At the r²SCAN+U+rVV10 level, the (001) surface of α-Cu3V2O8 (space group P-1) shows a surface energy σ of 0.7 J m⁻².